First-principles data

When the (110) surface of NiAsSe (Pmn21) (sites: 1) is calculated with RPA, on RPBE's structures, the adsorption energy of OH in the random phase approximation is 0.22 eV.